Simulation summary

K2MgSnTe4 in I-42m
functional: r²SCAN+rVV10
largest principal value of the r2SCAN BTE lattice thermal conductivity tensor at room temperature: 2.00 W/mK

triclinic CuV2O6 in P-1, triclinic, temperature: 300
functional: HSE06
4-phonon scattering normalised by total scattering for heat-transporting modes at room temperature (phonon Boltzmann equation, HSE06 hybrid DFT): 23.6 %
thermal-conductivity-weighted median phonon mean free path at room temperature from HSE06 BTE calculations: 4.0 nm

LaMnN3 in C2/m
functional: r²SCAN with independent particles and HSE06's gap, where absorption reaches 1 per μm
remark: by direct transitions alone, 0.42 eV above the indirect gap
photon energy at α = 1 × 10⁴ cm⁻¹: 2.36 eV

tetragonal Sc4TiN5 in I4/mmm, tetragonal
functional: r²SCAN
net magnetization: 0.00 μB/atom